First-principles data

r2SCAN meta-GGA predicts that an In atom (bonded to 6 O; 3.96 Å from the defect) at interstitial H (charge -1; as a hydroxyl; nearest metals Ga at 2.3 Å, In at 2.8 Å, In at 2.9 Å, In at 3.2 Å and In at 3.3 Å) in amorphous InGaZnO4 (remark: not checked against measurements; a learned potential made the glass; it may ionize in a larger cell; metals trap two of the electrons, and in HSE06 such forms are almost never as stable as charge +1; without the cell's charged background, about 0.2 eV higher per unit of positive charge; with the core hole its sign may differ) has an initial-state In 1s binding-energy shift (relative to its element's mean in the defect-free film) of 0.24 eV and an initial-state In 1s binding-energy shift (relative to the same atom without the defect) of 0.01 eV. r2SCAN+rVV10 gives a free-standing (101) film of 5 cation layers cut from tetragonal (P42/nmc) HfO2 (indexed on a 3.6 × 3.6 × 5.2 Å cell, with 3 NH3 taken up on each face per 45 Å² cell) (remark: not checked against measurements; it may have no barrier to the lower form; sensitive to the arrangement of H; only metastable; the k-mesh can miss a band edge) an electron affinity (from the bulk band edge, mean of both faces) of 0.04 eV. PBE0-D3(BJ)//ωB97X-D3(BJ) gives the gas-phase dissociative ionization e⁻ + SiCpMe → SiCp + CH3⁺ + 2 e⁻ (remark: not checked against measurements) a thermochemical threshold energy at 0 K of 12.83 eV. LAK on r2SCAN geometries gives a Zn atom (neighbours O at 1.90 and 1.93 Å; nearest metal Zn at 2.69 Å; 2.02 Å from the defect) at an O vacancy (charge +1; the missing O was bonded to 1 In and 4 Zn; nearest metals Zn at 2.0 Å, Zn at 2.0 Å, Zn at 2.0 Å, In at 2.5 Å and Zn at 2.7 Å) in non-crystalline In-Zn oxide of metal composition In:Zn = 1:5 (remark: a learned potential made the glass; it may ionize in a larger cell; this form is never the stable one in HSE06) a net s spin on the atom (in its PAW sphere) of 0.028 electrons, a net p spin on the atom (in its PAW sphere) of 0.030 electrons and a net d spin on the atom (in its PAW sphere) of 0.011 electrons. rev-vdW-DF2//r2SCAN+rVV10 gives the reaction Sc(CO)2* + 3 F* → Sc vacancy + ScF3(CO)2(g) at a top Sc atom (originally bonded to 5 F) on ScF₃(100) (5-fold-coordinated site) (A = 1.62 nm² per surface cell) (remark: not checked against measurements; a state may be metastable; the vacancy's form may be peculiar to r2SCAN+rVV10) a desorption energy of the etch product of 4.03 eV. r2SCAN+rVV10//rev-vdW-DF2 predicts that the reaction Ti(N(CH3)2)2* + H* → Ti(N(CH3)2)* + HN(CH3)2* on Si/Ti-terminated C54-TiSi2(131) (axes a < b < c) (remark: this method puts whole depositions too far uphill) has a reaction energy (each species adsorbed separately) of 0.88 eV. r2SCAN meta-GGA gives fcc Rh(111) with 4.0 Cl atoms per nm², deposited at random and annealed (mean of 2 samples, 100 Å² surface cell) a mean Rh-Cl bond length between added atoms and the substrate of 2.44 Å. r2SCAN+rVV10 predicts that an O atom (in a molecule with no bond to the surface; bonded to H and C; donating an H bond to O) of intact adsorbed EtCOOH on (101) surface of α-cristobalite SiO₂ with a single-silanol density of 4.9 nm⁻² (adsorbed at a surface density of 0.61 × 10¹⁴ per cm²) has a bond length O-H of 0.99 Å, a bond length O-C of 1.32 Å, a hydrogen-bond length from H to its acceptor (donated to O) of 1.71 Å and a height above the adsorbate-free surface's top heavy atom of 1.4 Å. r2SCAN meta-GGA gives Ni migration by the vacancy mechanism in CuAl2 (I4/mcm) (on Al's site, paired with a vacancy of Al) (remark: not checked against measurements) a solute-vacancy binding energy (positive if they attract) of 0.18 eV. rev-vdW-DF2//r2SCAN+rVV10 predicts that the reaction [C2H3O2]* + Ru(tmm)(CO)3 → [C2H3O2]Ru(tmm)(CO)2* + CO (Ru(tmm)(CO)3 = tricarbonyl(trimethylenemethane)ruthenium) at a full inhibitor layer of acetic acid (bound by AcOH + OH* → C2H3O2* + H2O; 3.8 per nm²), less one molecule per cell, on disordered RuO₂ adlayer on Ru(0001) with surface OH coverage of 3.8 per nm² (model of native RuOx on Ru) (slab cell with a surface area of 1.57 nm²) (remark: not checked against measurements; its electronic state is in doubt; one patch of a glass that a learned potential made; the reference layer relaxed to a lower form) has a reaction energy (from the separated reactants to the adsorbed products) of 0.95 eV and a reaction energy (from the separated reactants to the separated products) of 1.17 eV. optB88-vdW//rev-vdW-DF2 predicts that MoO₂I* → MoOI* + O* on Mo(110) (remark: this method puts whole depositions too far uphill; a bond is so stretched that an adsorbate may be little more than its pieces) has a reaction energy (each species adsorbed separately) of -0.42 eV. PBE0-D3(BJ)/SMD//B3LYP-D4 with 12 explicit outer waters gives [Ni(H₂O)₆]²⁺ + CH₃S⁻ = [Ni(CH₃S)(H₂O)₅]⁺ + H₂O (aqueous) (ligand, in any protonation state: methanethiolate) (remark: the same calculation in ωB97M-V/SMD missed its lab check; the method's mean absolute error on like measurements is 2.2 log units; a structure keeps a stray imaginary mode) a log10 of the binding constant at 25 °C of 7.3.